Simulation summary

When SrCu2GeS4 (I-42m) is calculated with r2SCAN, the ρ_calc is 4.23 g/cm3, the energy above the convex hull of competing phases is 47 meV/atom and the crystal binding energy relative to isolated atoms is 4.06 eV per atom. When SrCu2GeS4 (trigonal) is measured, the density is 4.12 g/cm³ (from lattice parameters, X-ray).
We ran r²SCAN+U on KMn2O4 (P21/m) and found that its E_form is -2.00 eV per atom.